First-principles data

We ran PET-MAD-S 1.6 (machine-learned potential) on Nb2TiC3 (space group #71) and found that its lowest optical phonon at the zone centre (negative if imaginary) is 150.0 cm⁻¹.